With r2SCAN+rVV10, from the Fermi surface, we obtain for K$_3$Pd$_3$H$_7$ (space group Pmmm, #47) an average unscreened plasma frequency of 4.47 eV.

Calculations on LaPdBi$_2$ (space group P4/nmm, #129) with r2SCAN+rVV10, from the Fermi surface yield an average unscreened plasma frequency of 3.79 eV.

Calculations on Ti$_3$NiN (space group I4/mcm, #140) with r2SCAN+rVV10, from the Fermi surface yield an average unscreened plasma frequency of 2.52 eV.

With r2SCAN+rVV10, from the Fermi surface, we obtain for CaPd5 (space group P6/mmm) an average unscreened plasma frequency of 4.99 eV.